Compound & Symmetry & Case & Theory & Remark & Result \\
\hline
SrCa5Ag6 & P2/m & neutral Ag vacancy (next to 6 Ag, 6 Ca and 2 Sr), 24-atom cell & DFT (r2SCAN) & - & D(E) averaged from about 0.4 eV below to about 0.4 eV above EF 0.673 states/eV per atom \\
Ta2NiO6 & P42/mnm & C replacing Ni, substituted fraction x = 1/4 & B3LYP & - & calculated largest energy gap near the Fermi level 4.443 eV; calculated HOMO-LUMO energy gap ΔEHL 4.443 eV; net μ_spin per cell 6 μ_B; largest local spin magnetic moment μ_spin 1.750 μ_B \\
Sn5Ge4Si & Cm & Sb substituting for Sn (site 5 of 5), 10% Sb & r2SCAN+D3(BJ)-ATM & - & D(E) averaged from about 0.4 eV below to about 0.4 eV above EF 0.238 states/eV per atom \\
Sr2Ag3Zn & Fmmm & Ba substituting for Sr (next to 8 Ag and 4 Zn), 1 in 12 & DFT (PBEsol) & - & substitutional energy 0.09 eV \\
In2ScNaCl6 & R3 & neutral vacant In site (site 1 of 2), simulation box of 30 atoms & GW (G0W0@r2SCAN) & - & calculated largest energy gap near the Fermi level 2.488 eV; calculated HOMO-LUMO energy gap ΔEHL 1.858 eV \\
Hf2Si & I4/mcm & Ni replacing Hf, doped with 6.25% nickel & mBEEF & - & D(E) averaged from about 0.4 eV below to about 0.4 eV above EF 0.586 states/eV per atom \\
Hf4CoAg & P4/mmm & (110) surface, 4.5 Å film & hybrid DFT (HSE06) & doubtful: it includes the strain energy of another functional's geometry & surface energy per unit area 1.98 J m-2 \\
CrV7 & I4/mmm & (100) slab, thickness t = 8.3 Å & DFT (PBEsol) & - & surface energy per unit area 2.75 J m-2 \\
SnZnS2 & - & Cu substituting for Zn in a sheet, 1 in 8 & GAM & doubtful & ionization potential (IP) 5.72 eV \\
Al8Cu2IrRu & P422 & Ag replacing Cu (next to 8 Al and 2 Ru), substituted fraction x = 1/8 & DFT (r2SCAN) & - & cell parameter a 5.979 Å; cell parameter along the c axis 5.133 Å; avg. dopant–NN distance (10 neighbors) 2.626 Å; relative change in volume per atom 1.240 % \\
L12 SnPt3 & Pm-3m & (311) slab, thickness t = 7.2 Å & DFT (r2SCAN) & - & vacuum work function 4.99 eV \\
TiBaO3 & C2221 & Y replacing Ba (site 1 of 2), substituted fraction x = 1/6 & DFT (r2SCAN) & - & net μ_spin per cell 0.938 μ_B; largest local spin magnetic moment μ_spin 0.293 μ_B \\